We ran PBE0-D3(BJ) on the gas-phase reaction Ti(iBu)Cl3 → TiHCl3 + Me2C=CH2 and found that its absolute wavenumber of the transition state's imaginary normal mode is 120 cm⁻¹, its transition-state C-H bond length (bond being broken) is 1.927 Å, its transition-state Ti-C bond length (bond being broken) is 2.423 Å and its Ti···H separation in the TS structure for the nascent bond is 1.662 Å. We ran harmonic transition-state theory on r²SCAN+rVV10//rev-vdW-DF2 on MoF5* → MoF4* + F* on Mo(110) (remark: the same calculation in rev-vdW-DF2 missed its lab check on barriers; it probably has a faster way to split) and found that its log10 of the forward rate coefficient in s⁻¹ at 200 °C is 11.4, its log10 of the forward rate coefficient in s⁻¹ at 300 °C is 11.6, its log10 of the forward rate coefficient in s⁻¹ at 400 °C is 11.7, its log10(k_rev/s⁻¹) at 300 °C, per site at unit coverages is 6.1 and its base-10 logarithm of the reactive sticking coefficient at 300 °C is 0.0. We ran ωB97M-V//ωB97X-D3(BJ) on the gas-phase DI channel e⁻ + HfFCl → 2e⁻ + HfCl⁺ + F (remark: not checked against measurements; spin-contaminated) and found that its 0 K thermochemical threshold energy is 13.80 eV. When the (311) facet of titanium carbide (#225) (C termination, Ti site 0.32 Å deeper than the outermost atom, 15.7 Å slab with Ti-terminated back face, cleaved at a 0.65 Å interplanar gap, geometry optimized with 1×1 periodicity) is calculated with r2SCAN (remark: may depend on the slab's thickness; r2SCAN probably overstates the clean faces' magnetism), the z − z_bulk (z along the outward surface normal) is -0.04 Å, the in-plane shift Δr∥ from the bulk lattice site is 0.24 Å, the Bader charge is 1.52 e, the d_min(Ti-C) is 2.036 Å and the local magnetic moment is 0.00 μB. We ran r2SCAN on wurtzite AlN with Ca on 8.33% of the cation sites and Sn on 8.33% of the cation sites (stress-free, one quasi-random Al40Ca4Sn4N48 cell) (remark: the same calculation in HSE06 missed its lab check) and found that its theoretical E_gap (counting any defect levels) is 2.46 eV. When an isolated neutral I–Hf atom pair (lowest-energy state found, ratio of the interatomic potential to the unscreened nuclear repulsion) is calculated with scalar-relativistic r²SCAN (remark: not checked against measurements; lacks spin-orbit coupling, which matters here), the V(r)/[Z₁Z₂e²/(4πε₀r)] at a separation of 1.1 Å is 0.00392, the V(r)/[Z₁Z₂e²/(4πε₀r)] at a separation of 1.2 Å is 0.00285, the V(r)/[Z₁Z₂e²/(4πε₀r)] at a separation of 1.3 Å is 0.00208, the V(r)/[Z₁Z₂e²/(4πε₀r)] at a separation of 1.4 Å is 0.00152, the V(r)/[Z₁Z₂e²/(4πε₀r)] at a separation of 1.5 Å is 0.00109 and the V(r)/[Z₁Z₂e²/(4πε₀r)] at a separation of 1.6 Å is 0.000775. When N on O's site next to interstitial H in HfSiO4 (I41/amd) (charge -1, spin 1/2, about C1 symmetry, nucleus: O with 1 Si at 1.60 Å and 2 Hf at 2.18 to 2.22 Å, 2.18 Å from the atom with the most spin) is calculated with r²SCAN on HSE06 geometries (remark: this charge is never the stable one; the sign means little, as η is near 1), the ¹⁷O quadrupole coupling constant is 2.67 MHz. We ran r²SCAN+rVV10 on a Pca2_1 HfO2 (001) slab in vacuum (6 cation layers) (polar axis c, 1×2 cell, with 2 × (OH⁻ added on the positive face and H⁺ added on the negative face), doped with 1 La for Hf and 1 F for O per 52 Å² cell, dopants in the outermost cation layer at the polarization's negative face) (remark: not checked against measurements; sensitive to the arrangement of H; the k-mesh can miss a band edge) and found that its ionization potential of the positively poled surface is 6.90 eV, its ionization potential of the negatively polarized surface is 5.59 eV, its EA (positive polar face) is 2.54 eV, its electron affinity of the negative polar surface is 1.23 eV and its theoretical E_gap (counting any surface states) is 4.36 eV. When a recoiling O atom in HfO2 (monoclinic baddeleyite structure, axes a < b < c, β = 99°, bonded to 3 Hf, 192-atom cell at 0 K, kicked about 3° off the line of one of its bonds, towards that neighbour, 3° from pointing at a bonded neighbour, 68° from the c axis, on a line that passes 0.1 Å from the Hf atom 2.0 Å ahead) is calculated with r²SCAN molecular dynamics (remark: the pseudopotentials are a few % off in the closest collision), the maximum kinetic energy of any atom other than the PKA at a recoil energy of 32.6 eV is 8.1 eV and the maximum kinetic energy of any atom other than the PKA at a recoil energy of 35.7 eV is 8.9 eV. We ran LAK on r²SCAN+rVV10 geometries on WS2 (2H polytype, P63/mmc) containing 5.7×10²⁰ As atoms per cm³ on 1.56% of its S lattice sites (layered bulk, neutral dopants in a periodic supercell, undoped r2SCAN+rVV10 lattice parameters, without SOC) (remark: the same calculation in HSE06 missed its lab check) and found that its hole conductivity effective mass is 0.773 m_0 and its bare plasma frequency ωp is 1.01 eV. When gaseous GeMe2(SMe) (name: (methanethiolato)dimethylgermanium) is calculated with ωB97M-V//ωB97X-D3(BJ) (remark: not checked against measurements), the adiabatic electron affinity (AEA) is 1.72 eV. When a Ga atom (neighbours O at 1.88, 1.92, 1.96, 1.97 and 1.98 Å; nearest metal Ga at 2.87 Å; 4.31 Å from the defect) at an O vacancy (charge +1; the missing O was bonded to 3 In; nearest metals In at 2.0 Å, In at 2.2 Å, In at 2.8 Å, Ga at 3.3 Å and Ga at 3.9 Å) in amorphous In-Ga-Zn oxide (In:Ga:Zn = 1:2:1) is calculated with LAK on r²SCAN geometries (remark: not checked against measurements; a learned potential made the glass; the isotropic part lacks core polarization; this form is never the stable one in HSE06), the Fermi contact term of the ⁶⁹Ga nucleus is 73.7 MHz, the smallest-magnitude ⁶⁹Ga A-tensor principal value is 72.2 MHz, the intermediate-magnitude principal component of the gallium-69 hyperfine interaction is 73.2 MHz and the principal value of A(⁶⁹Ga) with the largest magnitude is 75.9 MHz.